Calculated properties

At the ωB97M-V/SMD//B3LYP-D4 level, the aqueous reaction H3PO4 + [In(OH)3(NH2)]⁻ → NH3 + [P(O)(OH)2(OIn(OH)3)]⁻ (non-ionized species at 1 mol·L⁻¹ in pure water, solvent not modeled explicitly) (remark: checked against only a few measurements) shows a Gibbs energy of reaction at 25 °C of -110.9 kJ/mol and an electronic energy of reaction of -137.6 kJ/mol.